Simulation summary

LaC2 on InAs(110) by r2SCAN => interface energy -0.60 J/m²